First-principles data

- 4H-SiC, complex formed by substitutional P on the C site and the C vacancy, on the hexagonal site of C and the quasi-cubic site of C, net spin 1 μB at charge +2 and 0 μB at charge +1, in a metastable form at charge +2: DD-r²SCAN charge-state transition level (+2/+1) referenced to the VBM 1.18 eV, charge-state transition level (+2/+1) under the CBM 2.32 eV
- cubic diamond (C), complex formed by a substitutional Ge dopant and a substitutional Mg dopant, net spin 1 μB at charge +1 and 0 μB at charge 0: r2SCAN meta-GGA (remark: it has rearranged away from the named sites; such energies were too low in their lab check) vertical PL energy, conduction band electron captured by the defect at q = +1 4.10 eV, optical ionization energy (vertical) for hole detrapping from charge +1 0.26 eV
- perovskite CaTiO3 with 1 Bi for Ca and 1 Sc for Ti in 8 formula units, one quasi-random cell, stress-free, space group P1, pseudocubic axes a ≤ b ≤ c: DFT-LDA (remark: not checked against measurements; the perovskite cell's tilts and polarity may come from its cation order; functionals disagree on how polar it is; the cell is polar, so this may be a frozen ferroelectric's response; includes local shifts around the defects) ionic polarisation using formal charges 6.4 μC cm⁻²
- Ga-Zn-O in the amorphous phase (Ga:Zn at. ratio 5:1), Ga atom (with a share of the trapped electrons; neighbours O at 1.87, 1.94, 1.95 and 2.03 Å; nearest metal Ga at 2.47 Å; 4.9 Å from the defect) at interstitial H (charge -1; as a hydroxyl; nearest metals Ga at 2.3 Å, Zn at 2.4 Å, Ga at 2.6 Å, Ga at 3.1 Å and Zn at 3.2 Å): r2SCAN meta-GGA (remark: such values missed their lab check; a learned potential made the glass; metals trap two of the electrons; the sign means little, as η is near 1) ⁷¹Ga NMR quadrupolar coupling parameter C_Q -18.5 MHz, electric field gradient asymmetry parameter 0.99
- (2×1)-reconstructed Si₀.₅Ge₀.₅(100) with each dimer atom capped by a single Cl, C atom (in C2H6, which has no bond to the surface; bonded to 3 H and C; one of 2 alike) of reacted InMe3 (split into CH3ClIn (with Cl from the slab, on Si) and C2H6 (with no bond to the surface)), coverage 0.82 per nm²: HSE06 ΔSCF on r²SCAN+rVV10 geometries (remark: its lab check passed, but had no case like this; one random arrangement of the alloy; other products may be lower) BE(C 1s) relative to E_vac of the surface prior to adsorption (single-line experimental calibration) 289.71 eV
- amorphous In-Ga-Zn oxide (In:Ga:Zn = 1:4:1), O atom (bonded to 1 In and 3 Ga; 3.07 Å from the defect) at an O vacancy holding one H (charge +1; as H on metal; the missing O was bonded to 1 In, 1 Ga and 1 Zn; nearest metals Ga at 1.9 Å, In at 2.1 Å, Zn at 2.2 Å, Ga at 3.5 Å and Zn at 3.6 Å): HSE06 on r²SCAN geometries (remark: such values missed their lab check; a learned potential made the glass) NQCC C_Q for ¹⁷O 3.01 MHz
- COOH adsorbed on Ir(111) precovered with 2.5 Me-amd per nm², 1.61 nm² cell, Me-amd: N,N'-dimethylacetamidinate: optB88-vdW//rev-vdW-DF2 (remark: the same calculation in rev-vdW-DF2 missed its lab check on clean surfaces) formation energy relative to H₂O(g), CH₄(g) and H₂(g) 0.95 eV
- HCl adsorbed on Si-terminated NiSi2(111) precovered with 9.5 Cl per nm², 1.15 nm² cell: rev-vdW-DF2 (remark: this method missed its lab check on clean surfaces; the surface itself rearranges) energy of adsorption (negative = exothermic) -0.19 eV, adsorption energy relative to that on the clean surface (positive = destabilized) 0.01 eV
- zinc-blende AlAs in F-43m, Al on As's site, net spin 1 μB at charge -1 and 0 μB at charge -2: r2SCAN meta-GGA mass-weighted structural difference ΔQ = (Σ mi ΔR_i²)^½ between charge states -1 and -2 2.36 amu^½ Å, largest shift in atomic position between the relaxed -1 and -2 charge states 0.12 Å
- bixbyite La₂O₃, substitutional Br on the O site: r2SCAN meta-GGA (remark: this charge state isn't settled) d_min(Br–La), q = 0 2.78 Å, displacement of Br from the lattice site in charge state 0 0.62 Å
- BeCu in Pm3̄m, No. 221, in shear on (110) along [1-11], other stresses relaxed: RPBE shear component of the Cauchy stress at an imposed shear strain of 1.4% 0.55 GPa, shear component of the Cauchy stress at an imposed shear strain of 3.5% 1.38 GPa, shear component of the Cauchy stress at an imposed shear strain of 7% 2.57 GPa, shear component of the Cauchy stress at an imposed shear strain of 10.5% 3.43 GPa, shear component of the Cauchy stress at an imposed shear strain of 14% 3.81 GPa, shear component of the Cauchy stress at an imposed shear strain of 17.5% 4.32 GPa
- Ga-Zn-O in the amorphous phase (Ga:Zn at. ratio 1:2), Zn atom (bonded to 4 O; 3.81 Å from the defect) at an O vacancy (charge 0; the missing O was bonded to 1 Ga and 3 Zn; nearest metals Zn at 1.4 Å, Ga at 1.7 Å, Zn at 1.9 Å, Zn at 2.4 Å and Zn at 3.4 Å): HSE06 on r²SCAN geometries (remark: such values missed their lab check; a learned potential made the glass) ⁶⁷Zn quadrupole coupling constant (C_Q) -11.8 MHz
- wurtzite GaN, complex formed by substitutional Ca on the Ga site and substitutional Ge on the Ga site, charge 0: r2SCAN meta-GGA (remark: such values missed their lab check, which had only other elements) initial-state Ga 2p core-level shift ΔEB with respect to the perfect crystal for the atom at 2.8 Å from the defect centre 0.06 eV, initial-state Ga 2p core-level shift ΔEB with respect to the perfect crystal for the atom at 3.5 Å from the defect centre 0.21 eV, initial-state Ga 2p core-level shift ΔEB with respect to the perfect crystal for the atom at 4.0 Å from the defect centre 0.26 eV, Ga 2p binding-energy shift from the defect-free crystal in the initial-state approximation (average of 2 atoms 4.2 Å from the defect center) 0.22 eV, Ga 2p binding-energy shift from the defect-free crystal in the initial-state approximation (average of 2 atoms 4.6 Å from the defect center) 0.17 eV
- low-cristobalite SiO₂(101) with 4.9 NH₂ per square nanometre, etch step (*O)3Si(NH2) + HF(g) → (*O)2SiF(NH2) + *OH (HF breaking the Si-O back bond, with a neighbouring group of the surface as the proton's relay), 1.63 nm² cell: r²SCAN+rVV10 (remark: the surface is metastable, as it has a lower form; charges from the smooth valence density) net Bader charge on the atoms originating from the gas, with the products adsorbed -0.40 e
- baddeleyite (ZrO₂), complex formed by substitutional C on the O site and substitutional Ge on the Zr site, charge -2, at a 4-fold site of O, C1 symmetry: RPBE at r²SCAN's lattice d(C–Ge) at the defect 1.897 Å
- acetylacetone (enol) adsorbed on Ge(110), with one H on each top Ge atom, coverage 0.74 per nm², intact: RPBE-D3//r²SCAN+rVV10 (remark: not checked against measurements) adsorption energy, defined as E(adsorbate/surface) − E(surface) − E(free adsorbate) -0.38 eV
- BAs (F-43m) with Si on 3.12% of the As sites (1.1×10²¹ cm⁻³), periodic array of neutral dopants, at the undoped r2SCAN lattice, no spin-orbit coupling: LAK on r²SCAN geometries (remark: not checked against measurements) Fermi velocity relative to that of the undoped band, corrected for supercell zone folding 0.98, unfolded-band spectral weight at kF 96 %, Si contribution to the band at the Fermi level 3.2 %, band weight on replaced host atom (undoped, at FS) 1.7 %
- Mo₃Si in Pm3̄n, No. 223, interstitial Na atom: optB86b-vdW on r²SCAN geometries (remark: not checked against measurements) Na defect formation energy (reference: elemental bulk Na) 9.29 eV
- gaseous GaCl2(dmp), name: dichloro(3-dimethylaminopropyl)gallium: binary-encounter-Bethe (BEB) theory on G0W0 levels//ωB97X-D3(BJ) (remark: not checked against measurements) total ionization cross section at an incident electron energy of 10 eV 0.0309 Å², total ionization cross section at an incident electron energy of 12 eV 0.846 Å², total ionization cross section at an incident electron energy of 15 eV 3.72 Å², total ionization cross section at an incident electron energy of 20 eV 9.54 Å², total ionization cross section at an incident electron energy of 30 eV 17.8 Å², total ionization cross section at an incident electron energy of 50 eV 24.5 Å²
- pristine Mo(110), surface Mo atom (bonded to 10 Mo, and to Ti and Br of the adsorbate; 0.1 Å below the adsorbate-free surface's top heavy atom; one of 2 alike) beside intact adsorbed TiBr4, coverage 0.89 per nm²: r²SCAN+rVV10 (remark: partly dissociated, with a bond stretched by over 18%; at best metastable, as a reacted form is lower) length of the shortest molybdenum–molybdenum bond 2.59 Å, Mo-Mo bond length (max) 3.21 Å, substrate–adsorbate bond distance d(Mo–Ti) 2.51 Å, substrate–adsorbate bond distance d(Mo–Br) 2.74 Å
- rocksalt-structured AlN with 8.33% of its cation sites taken by Ga and 8.33% by Gd, stress-free, one quasi-random Al40Ga4Gd4N48 cell: r²SCAN+rVV10 mean Bader charge on Al atoms 2.53 e, mean Bader charge on Gd atoms 1.89 e, mean Bader charge on Ga atoms 1.73 e, mean Bader charge on N atoms -2.41 e
- Pca2₁ HfO₂ with Ba on 6.25% and W on 6.25% of the cation sites, stress-free, one quasi-random Hf28Ba2W2O64 cell, single domain, axis 1 the long one and 3 along the polarization as counted from fluorite: r²SCAN+rVV10 (remark: not checked against measurements) thin-film piezoelectric coefficient d33,f along c, substrate-clamped -5.57 pm/V
- In-Zn-O in the amorphous phase (In:Zn at. ratio 1:1), O atom (bonded to 3 In and 1 Zn; 3.11 Å from the defect) at an O vacancy with one H 2.2 Å away (charge -1; as H on metal; the missing O was bonded to 2 In and 1 Zn; the metals nearest to the vacant site are Zn at 1.7 Å, In at 1.7 Å, In at 1.9 Å, Zn at 3.1 Å and Zn at 3.5 Å): HSE06 on r²SCAN geometries (remark: such values missed their lab check; a learned potential made the glass; it may ionize in a larger cell; metals trap two of the electrons, and in HSE06 such forms are almost never as stable as charge +1) NQCC C_Q for ¹⁷O -2.05 MHz
- gas-phase abstraction Ti(N(CH3)2)2Cl2 + Cl → Ti(CH3NCH2)(N(CH3)2)Cl2 + HCl: r²SCAN-D4//ωB97X-D3(BJ) (remark: the same calculation in ωB97M-V missed its lab check on transition metals' reaction enthalpies) molar reaction enthalpy ΔrH at T = 298 K -75.0 kJ mol⁻¹